ωB97X-D3(BJ) gives the Cu(CH$_3$N(CH$_3$)CH$_2$CH(CH$_2$)O)(dmap) + H$_2$ product channel of the gas-phase Cu(dmap)2 + H reaction (dmap: 1-dimethylamino-2-propoxide) a d(H–H) of the new bond in the second product of 0.76 angstrom and a bond order (Mayer) of the H-H bond created in the second product of 1.00. ωB97X-D3(BJ) predicts that the transition state of the gas-phase protolysis SiH3N(CH3)2 + (CH3)2NNH2 → SiH2(N(CH3)2)(NHN(CH3)2) + H2 (along the singlet reaction coordinate) has a d(H–H) of the forming bond of 1.11 angstrom and a Mayer BO (H-H, forming) of 0.44. ωB97X-D3(BJ) predicts that the transition state of the gas-phase protolysis MoH2(EtCp)2 + HCOOH → MoH(EtCp)2(HCOO) + H2 (along the singlet reaction coordinate) has a d(H–H) of the forming bond of 0.78 angstrom and a Mayer BO (H-H, forming) of 0.80.